DFT results

Within r²SCAN, La27Pt17Si (P1) is found to have a net spin moment of 0.01 Bohr magnetons per atom.